DFT results

formula, symmetry, functional, mean In-site bond distance (CN = 6) [Å]
AgInO₈Se₂, "C2/m, no. 12", hybrid DFT (HSE06), 2.153
In₄S₄SeTe, "C2/m, no. 12", hybrid DFT (HSE06), 2.711